Calculations on Pt<sub>2</sub>Ir<sub>3</sub>Al<sub>5</sub> [No. 123] with MACE-MPA-0 (machine-learned potential) yield a formation enthalpy of -0.94 eV atom⁻¹.
Calculations on C<sub>3</sub>H<sub>5</sub>Br<sub>5</sub>NNb [No. 33] with HSE06+D3(BJ) yield a formation enthalpy of -0.52 eV atom⁻¹.